* SiH3N(CH3)2(ads) → SiH2N(CH3)2(ads) + H(ads) on WSi2(112) (tetragonal, Si termination, F precoverage 14.5 nm⁻²), simulation cell of 1.24 nm² in the surface plane: harmonic transition-state theory on RPBE//rev-vdW-DF2 (remark: the layer has a lower arrangement that the search missed; the surface itself rearranges; the layer rearranges into a higher form than its reference, and a lower one may exist; may include a further rebuilding of the surface; any barrier to entering the layer is left out; may be too fast, as any rise to the separated fragments isn't counted) log10 γ (reaction probability per gas-phase collision with the surface, no blocking by the layer, 300 °C) -26.0
* the reaction N2H4* → 2 NH2* on Mo(321) precovered with 3.6 N(CH3)2 per nm², 1.11 nm² cell: harmonic transition-state theory on RPBE//rev-vdW-DF2 (remark: any barrier to entering the layer is left out) log10 γ (reaction probability per gas-phase collision with the surface, no blocking by the layer, 300 °C) -7.8
* loss of one H atom from adsorbed HCHO to the Ru(0001) surface, leaving HCO* and H*, at a CO precoverage of 9.8 per nm², simulation cell of 1.02 nm² in the surface plane: harmonic transition-state theory on rev-vdW-DF2 (remark: this method missed its lab check on clean surfaces' barriers; any barrier to entering the layer is left out) log10 γ (reaction probability per gas-phase collision with the surface, no blocking by the layer, 300 °C) 0.0
* CH3CH2OH(ad) → CH3CHOH(ad) + H(ad) on EtCp/Ir(111) (EtCp precoverage 1.9 × 10¹⁴ cm⁻²), simulation cell of 1.61 nm² in the surface plane: harmonic transition-state theory on optB88-vdW//rev-vdW-DF2 (remark: the same calculation in rev-vdW-DF2 missed its lab check on clean surfaces' barriers; any barrier to entering the layer is left out) log10 γ (reaction probability per gas-phase collision with the surface, no blocking by the layer, 300 °C) -2.7
* H loss from SiH2I2* to give SiHI2* and H* on the Si-terminated (10-12) facet of TaSi2 already carrying 15.7 F adatoms per nm², simulation cell of 1.53 nm² in the surface plane: harmonic transition-state theory on optB88-vdW//rev-vdW-DF2 (remark: the same calculation in rev-vdW-DF2 missed its lab check on clean surfaces' barriers; the layer has a lower arrangement that the search missed; the surface itself rearranges; the layer rearranges into a lower form than its reference; the search may have missed a lower arrangement of the layer; may include a further rebuilding of the surface) log10 γ (reaction probability per gas-phase collision with the surface, no blocking by the layer, 300 °C) -9.0
* SiH3N(CH3)2* → SiH2N(CH3)2* + H* reaction on tmm-precovered (2.1 tmm/nm²) RuSi(110) of CsCl type with Ru/Si termination, 0.97 nm² cell, tmm: trimethylenemethane: harmonic transition-state theory on optB88-vdW//rev-vdW-DF2 (remark: the same calculation in rev-vdW-DF2 missed its lab check on clean surfaces' barriers; may be too fast, as any rise to the separated fragments isn't counted) log10 γ (reaction probability per gas-phase collision with the surface, no blocking by the layer, 300 °C) 0.0
* reaction NiCp(NO)* → Ni(Cp)* + NO* on Si-terminated NiSi2(111) precovered with 7.8 Cl per nm², simulation cell of 1.15 nm² in the surface plane: harmonic transition-state theory on r²SCAN+rVV10//rev-vdW-DF2 (remark: the same calculation in rev-vdW-DF2 missed its lab check on clean surfaces' barriers; the surface itself rearranges; the layer rearranges into a higher form than its reference, and a lower one may exist; any barrier to entering the layer is left out; only an estimate, as no saddle converged; may be too fast, as any rise to the separated fragments isn't counted) log10 γ (reaction probability per gas-phase collision with the surface, no blocking by the layer, 300 °C) -10.1
* the reaction Si2Cl6* → SiCl2SiCl3* + Cl* on Si-terminated CoSi2(111) precovered with 3.4 acac per nm², 1.49 nm² cell, acac: acetylacetonate: harmonic transition-state theory on RPBE//rev-vdW-DF2 (remark: the layer has a lower arrangement that the search missed; counts from the reactant's rearranged layer; the top may be too high, as its layer is in a higher form than the reactant's; the barrier may be too low, as DFT didn't follow the whole path; may be too fast, as any rise to the separated fragments isn't counted) log10 γ (reaction probability per gas-phase collision with the surface, no blocking by the layer, 300 °C) -22.6
* elementary step SiH2I2* → SiHI2* + H* on the Ni/Si-terminated NiSi(111) surface precovered by 1.3 iPr-amd nm⁻², 1.54 nm² cell, iPr-amd: N,N'-diisopropylacetamidinate: harmonic transition-state theory on optB88-vdW//rev-vdW-DF2 (remark: the same calculation in rev-vdW-DF2 missed its lab check on clean surfaces' barriers; any barrier to entering the layer is left out) log10 γ (reaction probability per gas-phase collision with the surface, no blocking by the layer, 300 °C) -0.2
* cyclo[CH2CHCHCH2CHCHCHCH]* dissociating to cyclo[CCH2CHCHCHCHCH2CH]* + H* on the θ-phase CuAl2(101) surface with Al/Cu termination: harmonic transition-state theory on r²SCAN+rVV10//rev-vdW-DF2 (remark: the same calculation in rev-vdW-DF2 missed its lab check on barriers) log10 of the reactive uptake coefficient per gas-surface collision at T = 300 °C -3.3
* reaction Ni(CO)4* → Ni(CO)3* + CO* on Ni-terminated δ-Ni2Si(100) (axes b < a < c) precovered with 5.7 CH3 per nm², simulation cell of 1.05 nm² in the surface plane: harmonic transition-state theory on rev-vdW-DF2 (remark: this method missed its lab check on clean surfaces' barriers; the layer rearranges into a higher form than its reference, and a lower one may exist; the saddle is mainly another motion than the bond's breaking; may be too fast, as any rise to the separated fragments isn't counted) log10 γ (reaction probability per gas-phase collision with the surface, no blocking by the layer, 300 °C) 0.0
* the reaction CH3CH2I* → C2H5* + I* on Rh(111) precovered with 3.0 CH2CHCH2 per nm², 1.01 nm² cell: harmonic transition-state theory on RPBE//rev-vdW-DF2 (remark: any barrier to entering the layer is left out) log10 γ (reaction probability per gas-phase collision with the surface, no blocking by the layer, 300 °C) -14.0
* reaction Al(CH3CH(CH2)CH3)3* → Al(CH3CH(CH2)CH3)2* + CH3CH(CH2)CH3* on Al-terminated RuAl(100) precovered with 1.9 Me-amd per nm², 1.61 nm² cell, Me-amd: N,N'-dimethylacetamidinate: harmonic transition-state theory on optB88-vdW//rev-vdW-DF2 (remark: the same calculation in rev-vdW-DF2 missed its lab check on clean surfaces' barriers; the barrier may be far too high, as the path may not begin at the reactant's lowest pose; the saddle has no imaginary mode on a rigid slab; any barrier to entering the layer is left out; may be too fast, as any rise to the separated fragments isn't counted) log10 γ (reaction probability per gas-phase collision with the surface, no blocking by the layer, 300 °C) 0.0
* AlI3(ads) → AlI2(ads) + I(ads) over Cp-precovered (3.0 per nm²) Al/Sc-terminated Al3Sc(111), simulation cell of 2.03 nm² in the surface plane: harmonic transition-state theory on r²SCAN+rVV10//rev-vdW-DF2 (remark: the same calculation in rev-vdW-DF2 missed its lab check on clean surfaces' barriers; may include a further rebuilding of the surface; any barrier to entering the layer is left out; may be too fast, as any rise to the separated fragments isn't counted) log10 γ (reaction probability per gas-phase collision with the surface, no blocking by the layer, 300 °C) -0.4
* F loss from MoF6* to give MoF5* and F* on the Si-terminated (110) facet of Mo3Si already carrying 14.8 H adatoms per nm², simulation cell of 1.35 nm² in the surface plane: harmonic transition-state theory on rev-vdW-DF2 (remark: this method missed its lab check on clean surfaces' barriers; any barrier to entering the layer is left out; may be too fast, as any rise to the separated fragments isn't counted) log10 γ (reaction probability per gas-phase collision with the surface, no blocking by the layer, 300 °C) 0.0
* formation of AlI2* and I* from AlI3* on the Al/Ni-terminated NiAl(110) slab with CO preadsorbed at a surface density of 8.5 nm⁻², simulation cell of 0.94 nm² in the surface plane: harmonic transition-state theory on RPBE//rev-vdW-DF2 (remark: any barrier to entering the layer is left out; may be too fast, as any rise to the separated fragments isn't counted) log10 γ (reaction probability per gas-phase collision with the surface, no blocking by the layer, 300 °C) -23.6
* the reaction Ta(CH3)3Cl2* → Ta(CH3)3Cl* + Cl* on Al-terminated Al3Ta(110) precovered with 7.2 CH3 per nm², 1.4 nm² cell: harmonic transition-state theory on RPBE//rev-vdW-DF2 (remark: the layer has a lower arrangement that the search missed; only an estimate, as no saddle converged; may be too fast, as any rise to the separated fragments isn't counted) log10 γ (reaction probability per gas-phase collision with the surface, no blocking by the layer, 300 °C) -32.9
* SiH2I2(ads) → SiH2I(ads) + I(ads) on MoSi2(112) (tetragonal, Si termination, Br precoverage 6.5 nm⁻²), simulation cell of 1.24 nm² in the surface plane: harmonic transition-state theory on optB88-vdW//rev-vdW-DF2 (remark: the same calculation in rev-vdW-DF2 missed its lab check on clean surfaces' barriers; the layer has a lower arrangement that the search missed; the barrier may be too high, as the path starts above the reactants' lowest state; the surface itself rearranges; the layer rearranges into a higher form than its reference, and a lower one may exist) log10 γ (reaction probability per gas-phase collision with the surface, no blocking by the layer, 300 °C) -19.0
* H elimination from adsorbed CH3CHCH2 to adsorbed CH2CHCH2 on Si-terminated PtSi(011) (lattice axes b < a < c) carrying 15.8 preadsorbed Si/nm², simulation cell of 1.58 nm² in the surface plane: harmonic transition-state theory on r²SCAN+rVV10//rev-vdW-DF2 (remark: the same calculation in rev-vdW-DF2 missed its lab check on clean surfaces' barriers; the barrier may be too high, as the path starts above the reactants' lowest state; the surface itself rearranges; the search may have missed a lower arrangement of the layer) log10 of the reactive uptake coefficient per gas-surface collision at T = 300 °C -4.6
* reaction Ti(CH3)2Cp2* → Ti(CH3)Cp2* + CH3* on Si-terminated C54-TiSi2(111) precovered with 13.2 H per nm², simulation cell of 1.82 nm² in the surface plane: harmonic transition-state theory on optB88-vdW//rev-vdW-DF2 (remark: the same calculation in rev-vdW-DF2 missed its lab check on clean surfaces' barriers; the layer has a lower arrangement that the search missed; the surface itself rearranges; counts from the reactant's rearranged layer; the top may be too high, as its layer is in a higher form than the reactant's; the search may have missed a lower arrangement of the layer; may include a further rebuilding of the surface; any barrier to entering the layer is left out; only an estimate, as no saddle converged; may be too fast, as any rise to the separated fragments isn't counted) log10 γ (reaction probability per gas-phase collision with the surface, no blocking by the layer, 300 °C) -7.0
* the reaction Al(CH3)3* → Al(CH3)2* + CH3* on Al-terminated γ-TiAl(110) precovered with 8.8 Cl per nm², 1.37 nm² cell: harmonic transition-state theory on rev-vdW-DF2 (remark: this method missed its lab check on clean surfaces' barriers; the layer has a lower arrangement that the search missed; the surface itself rearranges; counts from the reactant's rearranged layer; the search may have missed a lower arrangement of the layer; may include a further rebuilding of the surface; the layer is metastable; any barrier to entering the layer is left out) log10 γ (reaction probability per gas-phase collision with the surface, no blocking by the layer, 300 °C) -3.2